DFT results

| compound | symmetry | system | method | remark | result |
|---|---|---|---|---|---|
| Mg<sub>3</sub>RhCu<sub>2</sub>In<sub>3</sub> | P-62m, #189 | (10-10) surface, 13.1 Å thick film | PBEsol | - | surface energy 0.93 J/m2 |
| Cd<sub>3</sub>Hg<sub>2</sub>Se<sub>2</sub>Te<sub>3</sub> | Cm, #8 | neutral selenium monovacancy (V<sub>Se</sub>) (next to 1 Cd and 3 Hg), relative to the pure elements, supercell of 30 atoms | vdW-DF2 | doubtful: it includes the strain energy of another functional's geometry | formation energy 1.01 eV |
| Ag12InSn3 | P4/mmm | neutral Sn vacancy (site 1 of 2), 32-atom cell, from the pure elements | HSE06 | doubtful: it includes the strain energy of another functional's geometry | formation energy 0.53 eV |
| Zr5AgSn3 | P63/mcm | Au substituting for Ag, 1 in 4 | r²SCAN | - | substitution energy -0.93 eV |
| Ruddlesden–Popper Sr<sub>4</sub>Ti<sub>3</sub>O<sub>10</sub> | - | gallium dopant on a titanium site (Ga<sub>Ti</sub>) (site 2 of 2), doped with 8.33% gallium | r²SCAN | - | lattice constant a 3.905 Å; lattice constant c 28.16 Å; mean distance from the doped site to its 6 nearest neighbours 1.986 Å; change in volume per atom 0.040 % |
| TaPd<sub>2</sub> | Immm, #71 | silver dopant on a tantalum site (Ag<sub>Ta</sub>), substitution level 1/9 | HSE06 | - | density of states within about 0.4 eV of the Fermi level 0.424 states/eV per atom |
| MgSc2Au | P4/mmm | Ag substituting for Mg, 12.5% Ag | r²SCAN | - | density of states within about 0.4 eV of the Fermi level 0.609 states/eV per atom |
| La<sub>2</sub>FeAlO<sub>6</sub> | I4/m, #87 | cadmium dopant on an iron site (Cd<sub>Fe</sub>), substitution level 1/4 | AM05 | not the ground state | net spin moment of the cell 14 μB; largest spin moment on one atom 3.931 μB |
| La<sub>2</sub>GaAl<sub>7</sub> | P4mm, #99 | neutral aluminum monovacancy (V<sub>Al</sub>) (site 3 of 5), 30-atom simulation cell | r2SCAN+D3(BJ)-ATM | doubtful: the average over energy may be far from the value at the Fermi level itself, and can even change the other way | density of states within about 0.4 eV of the Fermi level 0.424 states/eV per atom |
| YRh<sub>2</sub>Sn | I4/mmm, #139 | (100) surface, 8.9 Å thick film | r2SCAN+SOC | - | density of states within about 0.2 eV of the Fermi level 0.368 states/eV per atom |
| LaSc<sub>2</sub>Ga<sub>2</sub> | I4/mmm, #139 | zirconium dopant on a scandium site (Zr<sub>Sc</sub>), substitution level 1/10 | PBEsol | - | density of states within about 0.4 eV of the Fermi level 1.036 states/eV per atom |
| MoAl | - | (100) film, about 8 Å thick, with Ti for the outermost Al | HSE06 | - | density of states within about 0.2 eV of the Fermi level 0.570 states/eV per atom |